Formula; Space group; System; Functional; Remark; Result
HfMg2O6Ti; P4/mmm, #123; -; MACE-MPA-0 (machine-learned potential); -; volume 12.4 Å³/atom
O4SiSn; P21/c, #14; (010) surface plane, film 6.8 angstroms in thickness; PBEsol; -; ionization potential 7.92 eV
Sc2AgGeN4; P-6m2; Mo substituting for Sc, 1 in 8; LDA; doubtful: it includes the strain energy of another functional's geometry; substitution energy 1.82 eV
AlInN6Sc4; C2/m, #12; -; r2SCAN; -; shortest distance between two atoms 2.077 Å
PtSe2; -; neutral Se-on-Pt antisite (SePt) in a sheet, calculated in a cell of 36 atoms; HSE06; -; "calculated widest gap near the Fermi level 1.518 eV; calculated gap between filled and empty levels 1.518 eV"
AlIn3Sb4; P-43m; -; MACE-MPA-0 (machine-learned potential); -; highest zone-centre vibration of the computed cell 281.4 cm⁻¹
Cu3O4; Fd-3m, #227; -; PBE; -; volume 10.4 Å³/atom
Ga5In3N8; P3m1, #156; Ga-site Mn (MnGa) (site 3 of 5), 1 out of 15; PBEsol; doubtful: the moment doesn't fit the electron count, so bands are partly filled on this k-mesh; "net spin moment of the cell 3.86 μB; largest spin moment on one atom 3.326 μB"
Hg3Se2Te2Zn; Pm, #6; -; Stillinger-Weber (force field); -; volume 29.3 Å³/atom
CoNi3Si8; Pmmm; neutral Co-on-Si antisite (next to 4 Ni), 24-atom cell, from the pure elements; LDA; doubtful: it includes the strain energy of another functional's geometry; formation energy 0.79 eV
Cu5Pt; P-3m1, #164; (10-10) surface plane, film 9.0 angstroms in thickness; PET-OMat-S (machine-learned potential); -; surface energy 1.59 J/m2
S5TeZn6; P3m1, #156; S-site Cl (ClS) (site 4 of 5), 1 out of 20; PBEsol; -; "lattice constant a 3.896 Å; lattice constant c 19.07 Å; mean distance from the doped site to its 4 nearest neighbours 2.533 Å; change in volume per atom 1.465 %"
As3In4P; P3m1, #156; neutral As-on-P antisite (AsP), calculated in a cell of 32 atoms; PBE; -; "mean outward shift of the defect site's first shell of neighbours 0.059 Å; largest shift of a host atom 0.075 Å"
CdHg3I8; P-42m, #111; neutral I vacancy (VI) (next to 1 Cd and 1 Hg), calculated in a cell of 24 atoms; HSE06@PBE; doubtful; calculated widest gap near the Fermi level 0.867 eV
MgO2Pb; P4/nmm, #129; (100) surface plane, film 6.4 angstroms in thickness; vdW-DF-cx; doubtful: it includes the strain energy of another functional's geometry; surface energy 0.98 J/m2
LaOSbZn; P4/nmm, #129; -; PBE+D3(BJ); -; calculated gap between filled and empty levels 0.000 eV
C2SiTi; R3m, #160; -; PBEsol; -; lowest optical phonon at the zone centre (negative if imaginary) 163.6 cm⁻¹
Ba2O6SnTi; Amm2, #38; neutral Sn-on-Ti antisite (SnTi), calculated in a cell of 40 atoms; LDA; -; "calculated widest gap near the Fermi level 2.285 eV; calculated gap between filled and empty levels 2.285 eV"
NiAs-type BiPt; -; (10-10) surface plane, film 7.6 angstroms in thickness; PBEsol; -; "mean distance to the nearest neighbour 2.777 Å; distance between the film's outermost nuclei 6.002 Å; shortest distance between two atoms 2.734 Å"
NTi; -; neutral N vacancy (VN), calculated in a cell of 54 atoms; LDA; -; density of states within about 0.4 eV of the Fermi level 0.409 states/eV per atom
ScSnGeSbSe2S3; P3m1; -; r2SCAN; -; hole mass (harmonic mean over directions) 1.056 m_e
HfN3TaTi; P3m1, #156; -; PBE; -; density of states within about 0.2 eV of the Fermi level 0.365 states/eV per atom
chalcopyrite ZnSiAs2; I-42d; Sb substituting for Si, 1 in 8; PET-OMAD-S (machine-learned potential); -; substitution energy 1.05 eV
Al2AsSb; Pmn21; -; PBEsol; -; "lattice constant a 4.187 Å; lattice constant b 8.391 Å; lattice constant c 5.907 Å"